Computed values

formula  symmetry  theory  theoretical band gap [eV]
Zr4GaSn  P4/mcc  r²SCAN  0.0
CFGdO<sub>3</sub>  No. 189  HSE06  6.5